Calculated properties

Compound	Space group	Case	Functional	Remark	Result	expt.
CuHg2GaS4	I-42m	-	r2SCAN	without LO-TO splitting	highest Γ-point phonon frequency 320 cm⁻¹	-
Cr8Ta	I4/mmm	-	MACE-MPA-0 (machine-learned potential)	-	E_form 0.05 eV per atom	-
FeCo2Se4	C2/m	-	optB88-vdW	-	net spin moment 0.40 μB per atom	-
ZnO	R3m	(10-10) in-plane biaxial strain of -1%	PBEsol+D3	-	harmonic average of the effective mass of holes over crystal directions 0.480 m₀	unstrained ZnO (wurtzite, P63mc): hole mass = 0.59 m_e
NiMn2TiO6	R3	-	HSE06	-	cell volume per atom 10.1 A^3/atom	-
Zr2Ti2Au	Cmmm	-	SOGGA	-	cell volume per atom 18.7 A^3/atom	-
Fe3Sn2	R-3m	-	PBEsol	-	cell volume per atom 15.5 A^3/atom	-
γ-Mg2GeO4	-	-	PBEsol	-	calculated direct gap Eg,dir 3.239 eV	Mg2GeO4 (spinel, Fd-3m): optical gap = 5.1 eV (film, spectroscopic ellipsometry)
Co4Pt5Cu	P4/mmm	(001) in-plane biaxial strain of +1%	PBEsol	-	net spin moment 0.93 μB per atom	-
Ti5Mo4Ru	P4/mmm	-	HISS	-	cell volume per atom 15.2 A^3/atom	-
ZnWO4	I41/a	-	vdW-DF2	-	calculated direct gap Eg,dir 2.104 eV	-
3R-GaCuO2	-	-	PBEsol	-	E_form -1.38 eV per atom	-